Calculated properties

## α-quartz GeO$_{2}$ (space group P3$_{1}$21), $\mathrm{Sc_{Ge}}$ defect
r2SCAN meta-GGA results
Bader charge on Sc for defect charge state q = +3: 2.12 e
Bader charge on Sc for defect charge state q = -1: 2.09 e